Simulation summary

We ran DFT-r2SCAN on Sr2AuGe in P2_1/m and found that its permittivity at 633 nm (ε1) is -3.4 and its permittivity at 633 nm (ε2) is 15.
We ran DFT-r2SCAN on ScZr4Ni5Sn5 in R3m and found that its permittivity at 633 nm (ε1) is 15 and its permittivity at 633 nm (ε2) is 19.
When GeNb3O6 in P6_3/mcm is calculated with DFT-r2SCAN, the permittivity at 633 nm (ε1) is 9.6 and the permittivity at 633 nm (ε2) is 0.58.
We ran DFT-r2SCAN on HfCu6Zn6 in Immm and found that its permittivity at 633 nm (ε1) is -15 and its permittivity at 633 nm (ε2) is 15.
When YMgZn11 in C2/m is calculated with DFT-r2SCAN, the permittivity at 633 nm (ε1) is -6.7 and the permittivity at 633 nm (ε2) is 41.
When TaRu3Si2 in P4/mmm is calculated with DFT-r2SCAN, the permittivity at 633 nm (ε1) is 12 and the permittivity at 633 nm (ε2) is 13.
We ran DFT-r2SCAN on CaScAu2 in P4/mmm and found that its permittivity at 633 nm (ε1) is -2.6 and its permittivity at 633 nm (ε2) is 4.3.
When CoNi2Pd in R3m is calculated with DFT-r2SCAN, the permittivity at 633 nm (ε1) is -18 and the permittivity at 633 nm (ε2) is 25.
When Ru2Rh in Cmcm is calculated with DFT-r2SCAN, the permittivity at 633 nm (ε1) is -9.6 and the permittivity at 633 nm (ε2) is 51.
We ran r2SCAN+rVV10 on LiTeI4 in Cccm and found that its permittivity at 633 nm (ε1) is 0.17 and its permittivity at 633 nm (ε2) is 3.3.
When NbMo4 in C2/m is calculated with DFT-r2SCAN, the permittivity at 633 nm (ε1) is -0.74 and the permittivity at 633 nm (ε2) is 29.
When Sr2Ru2Ga2C in C2/m is calculated with DFT-r2SCAN, the permittivity at 633 nm (ε1) is 1.5 and the permittivity at 633 nm (ε2) is 13.
We ran DFT-r2SCAN on SrScAl4 in F-43m and found that its permittivity at 633 nm (ε1) is 4.9 and its permittivity at 633 nm (ε2) is 30.
When Mn2NbSi in Fm-3m is calculated with DFT-r2SCAN, the permittivity at 633 nm (ε1) is 11 and the permittivity at 633 nm (ε2) is 17.
When V3GeN in Cmcm is calculated with DFT-r2SCAN, the permittivity at 633 nm (ε1) is -5.2 and the permittivity at 633 nm (ε2) is 26.
We ran DFT-r2SCAN on Sc3AsOS in P2_1/m and found that its permittivity at 633 nm (ε1) is 2.5 and its permittivity at 633 nm (ε2) is 5.6.
When La2Pd12P7 in P-3 is calculated with DFT-r2SCAN, the permittivity at 633 nm (ε1) is -4.1 and the permittivity at 633 nm (ε2) is 14.
When HfNi6Si4 in P-6m2 is calculated with DFT-r2SCAN, the permittivity at 633 nm (ε1) is 4.2 and the permittivity at 633 nm (ε2) is 19.
We ran DFT-r2SCAN on Sc6CoBi2 in P-62m and found that its permittivity at 633 nm (ε1) is 4.1 and its permittivity at 633 nm (ε2) is 16.
When Zr2TiRu5B2 in P4/mbm is calculated with DFT-r2SCAN, the permittivity at 633 nm (ε1) is 19 and the permittivity at 633 nm (ε2) is 24.
We ran DFT-r2SCAN on ZrRhGa5 in P4/mmm and found that its permittivity at 633 nm (ε1) is 2.9 and its permittivity at 633 nm (ε2) is 19.
When Zr2IrPt5 in Pbam is calculated with DFT-r2SCAN, the permittivity at 633 nm (ε1) is 12 and the permittivity at 633 nm (ε2) is 26.
When La8Si3Te4S in R-3m is calculated with r2SCAN+rVV10, the permittivity at 633 nm (ε1) is 5.9 and the permittivity at 633 nm (ε2) is 7.0.
When La2Pd4Zn3Ga in P-4m2 is calculated with DFT-r2SCAN, the permittivity at 633 nm (ε1) is -6.3 and the permittivity at 633 nm (ε2) is 14.